Nb2O5 (Pbam)
functional: PBE
energy relative to the I4/mmm structure: -71.21 meV/atom